- Co8Pt [P-31m]: DFT (r2SCAN) net spin moment 1.71 μ_B/atom
- Cs2Na2SiSe4 [Ibam]: r²SCAN+rVV10 incompressibility 16 GPa